Formula	Space group	Case	Method	Ta–O distance to the 3 nearest O neighbors [Å]	Ta–O stretching force constant for the 3 nearest O neighbors [eV/Å²]	d(Ta–O) for the 4th–6th nearest O atoms [Å]	k_stretch(Ta–O) for the 4th–6th nearest O [eV/Å²]
ZnInGaO4 (zinc indium gallium oxide)	R3m	Ta_In, ordered cell, defect charge +2	r²SCAN	1.99	8.5	2.05	4.5
alpha-Ga2O3	R-3c	Ta_Ga, charge state +2	r²SCAN	1.91	16.1	2.07	5.4